Calculated properties

PBE run on dimanganese antimonide in P4/nmm, FM spin arrangement finished: density of states within about 0.2 eV of the Fermi level = 0.865 states/eV per atom, spin polarisation near the Fermi level = -20.03 %, largest spin moment on one atom = 2.924 μB [experimental value: Mn2Sb (Cu2Sb type, P4/nmm): ordered moment 3.87 μB (for Mn, M(II) site)]
PBE run on BaIr2P2 in I4/mmm finished: density of states within about 0.2 eV of the Fermi level = 0.510 states/eV per atom
PBEsol run on Ni3CuAl4 in R-3m, ε_biax = +1% in the (0001) plane finished: density of states within about 0.2 eV of the Fermi level = 0.338 states/eV per atom, energy relative to the unstrained cell = 2.703 meV/atom, mean in-plane stress, positive in tension = 3.576 GPa
PBEsol run on IrCoSi4 in P4/mmm finished: density of states within about 0.2 eV of the Fermi level = 0.352 states/eV per atom
rSCAN run on Ta2W2C3N in Fmm2, ε_biax = -1.5% in the (001) plane finished: density of states within about 0.2 eV of the Fermi level = 0.358 states/eV per atom
MS2 run on PbSi2C2Sn in P3m1 finished: density of states within about 0.2 eV of the Fermi level = 0.284 states/eV per atom
PBE run on Pd2LiAg3H4 in Amm2 finished: density of states within about 0.2 eV of the Fermi level = 0.146 states/eV per atom
PBEsol run on TaTiRu2 in P4/mmm finished: density of states within about 0.2 eV of the Fermi level = 0.777 states/eV per atom, mean Fermi velocity = 3.150 10⁵ m/s
LDA+SOC run on zirconium(III) nitride in P63/mmc, ε = +1% along [0001], all other strain components zero finished: density of states within about 0.2 eV of the Fermi level = 0.402 states/eV per atom, mean Fermi velocity = 4.494 10⁵ m/s
PBE run on AsTe in P63/mmc, started as NiAs type finished: density of states within about 0.2 eV of the Fermi level = 0.608 states/eV per atom, mean Fermi velocity = 8.440 10⁵ m/s
PBE run on HfMoSi2C4 in P3m1, -2% biaxial strain in the (0001) plane (remark: doubtful) finished: density of states within about 0.2 eV of the Fermi level = 0.263 states/eV per atom
AM05 run on MgCrO2 in P4/mmm (remark: not the ground state) finished: density of states within about 0.2 eV of the Fermi level = 0.611 states/eV per atom, mean Fermi velocity = 2.791 10⁵ m/s, spin polarisation near the Fermi level = 55.71 %, largest spin moment on one atom = 1.512 μB
LDA run on Hf3Ge in Pm-3n finished: density of states within about 0.2 eV of the Fermi level = 1.200 states/eV per atom
optB88-vdW run on Fe2Pt3 in R-3m, -0.5% biaxial strain in the (0001) plane finished: density of states within about 0.2 eV of the Fermi level = 1.056 states/eV per atom, spin polarisation near the Fermi level = -8.27 %, largest spin moment on one atom = 2.636 μB
PBEsol run on Ti3MoSi4 in Pmmm finished: density of states within about 0.2 eV of the Fermi level = 0.601 states/eV per atom
PBEsol run on ZrSeTe, sheet, -2% uniaxial strain in its plane, at right angles to a shortest lattice vector finished: density of states within about 0.2 eV of the Fermi level = 0.299 states/eV per atom, energy relative to the unstrained cell = 2.189 meV/atom, uniaxial stress, positive in tension = -0.778 N/m
PBEsol run on elemental manganese in Fm-3m finished: density of states within about 0.2 eV of the Fermi level = 1.453 states/eV per atom, mean Fermi velocity = 4.118 10⁵ m/s, shear modulus (Hill average) = 141.0 GPa, Young's modulus (Hill average) = 367.5 GPa, elastic constant C11 = 426.7 GPa, elastic constant C12 = 252.9 GPa [experimental value: Mn (cubic): Young's modulus 201 GPa; Mn (α, cubic, I-43m): shear modulus 78 GPa]
PBE run on copper monoxide in P42/mmc, (001) in-plane biaxial strain of -2.25%, no out-of-plane cell relaxation finished: density of states within about 0.2 eV of the Fermi level = 0.556 states/eV per atom, mean Fermi velocity = 2.991 10⁵ m/s, energy relative to the unstrained cell = 12.56 meV/atom, mean in-plane stress, positive in tension = -6.860 GPa
r²SCAN run on Cd3B2Si3C2 in P-6m2 finished: density of states within about 0.2 eV of the Fermi level = 0.234 states/eV per atom
PBEsol run on ReSTe, two-dimensional (2D) nanosheet (remark: doubtful) finished: density of states within about 0.2 eV of the Fermi level = 0.744 states/eV per atom
r2SCAN+D3(BJ) run on bismuth(I) iodide in P63/mmc (remark: doubtful) finished: density of states within about 0.2 eV of the Fermi level = 1.030 states/eV per atom
PBEsol run on Cu3PSb in P-6m2 finished: density of states within about 0.2 eV of the Fermi level = 0.595 states/eV per atom
PBEsol run on Hf2CN in R-3m, (0001) in-plane biaxial strain of +1%, no out-of-plane cell relaxation finished: density of states within about 0.2 eV of the Fermi level = 0.223 states/eV per atom, mean Fermi velocity = 8.994 10⁵ m/s, mean in-plane stress, positive in tension = 6.409 GPa
PBEsol run on InTe2 in P-3m1 finished: density of states within about 0.2 eV of the Fermi level = 0.579 states/eV per atom